First-principles data

Nb4SnC2P in P-6m2
functional: GGA-PBEsol
remark: without LO-TO splitting
highest zone-center phonon frequency: 637 cm-1

YCo2BGe in I4mm
functional: GGA-PBEsol
remark: without LO-TO splitting
highest zone-center phonon frequency: 506 cm-1

Y2Co2Zn in Immm
functional: GGA-PBEsol
remark: without LO-TO splitting
highest zone-center phonon frequency: 224 cm-1

Co2NiAl3 in P3m1
functional: r²SCAN
remark: doubtful; without LO-TO splitting
highest zone-center phonon frequency: 362 cm-1

Sc2CoAl3 in P63/mmc
functional: MACE-MPA-0 (machine-learned potential)
remark: without LO-TO splitting
highest zone-center phonon frequency: 427 cm-1

In3GaSe4 in Cm
functional: PET-OMAD-S+D3(BJ) (machine-learned potential)
remark: without LO-TO splitting
highest zone-center phonon frequency: 262 cm-1

Ta3W4Mo2 in P-3m1
functional: MACE-MPA-0 (machine-learned potential)
remark: without LO-TO splitting
highest zone-center phonon frequency: 213 cm-1

SrAuGa2Sn in Imm2
functional: GGA-PBEsol
remark: without LO-TO splitting
highest zone-center phonon frequency: 211 cm-1

AgAl5 in P-3m1
functional: EAM (force field)
remark: without LO-TO splitting
highest zone-center phonon frequency: 298 cm-1

MgCd3STe3 in R3m
functional: GGA-PBEsol
remark: without LO-TO splitting
highest zone-center phonon frequency: 281 cm-1

Sc4Ru2PdGa in R-3m
functional: GGA-PBEsol
remark: without LO-TO splitting
highest zone-center phonon frequency: 261 cm-1

CsRb4F5 in C2/m
functional: GGA-PBEsol
remark: without LO-TO splitting
highest zone-center phonon frequency: 225 cm-1

TaTe3 in P21/m
functional: rVV10
remark: without LO-TO splitting
highest zone-center phonon frequency: 187 cm-1

RbVCl6 in C2/m
functional: GGA-PBEsol
remark: without LO-TO splitting
highest zone-center phonon frequency: 344 cm-1

MgAuZn2 in I-4m2
functional: PET-MAD-S 1.6 (machine-learned potential)
remark: without LO-TO splitting
highest zone-center phonon frequency: 264 cm-1

SrCuRhSb2 in P4/nmm
functional: GGA-PBEsol
remark: without LO-TO splitting
highest zone-center phonon frequency: 217 cm-1